initially clean W(110) with 1.2 Cl atoms added per nm², recoil ejection of Cl from the surface, kick along the outward normal to the Cl atom, which has 3 Cl-W bonds to the surface and is outermost, 0.85 nm² cell at 0 K, one trajectory after a recoil of 4.43 eV by r2SCAN molecular dynamics -> atomic-sphere magnetic moment of the Cl at t = 10.55 fs 0.00 μB, atomic-sphere magnetic moment of the Cl at t = 23.26 fs 0.00 μB, atomic-sphere magnetic moment of the Cl at t = 38.57 fs 0.00 μB, atomic-sphere magnetic moment of the Cl at t = 54.12 fs 0.00 μB, atomic-sphere magnetic moment of the Cl at t = 77.09 fs 0.00 μB, atomic-sphere magnetic moment of the Cl at t = 103.72 fs 0.37 μB